DFT results

Task: estimate the r2SCAN ΔSCF on r2SCAN+rVV10 geometries result for a C atom (in C8H20HfO4; bonded to 3 H and C; C-C 1.52 Å; one of 3 alike) of reacted Hf(OEt)4 (split into C6H15HfO3 (on O) and C2H5O (on Si)) on amorphous SiO2 surface with OH at an areal density of 4.1 nm⁻² (θ = 0.34 nm⁻²) (remark: its lab check passed, but had no case like this; one small patch, and a learned potential made the glass; the surface is metastable, as it has a lower form; other products may be lower).
Answer: C 1s core-level binding energy (CLBE, from the surface's pre-adsorption vacuum level, aligned to one measured peak) 289.68 eV